Formula, Symmetry, System, Method, Calculated Kane energy parameter of the lowest vertical band-to-band transition [eV]
Ba2CaO15Sr2Ti5, "Amm2, no. 38", -, DFT (r2SCAN), 0.00
wurtzite ZnO, P63mc, -, DFT (r2SCAN), 3.21
hexagonal lithium peroxide, -, "gap: HSE06, wavelength: 589, thickness: 500", DFT (r2SCAN), 0.54
CaGe4O12Y2, "Cmme, no. 67", -, DFT (r2SCAN), 0.00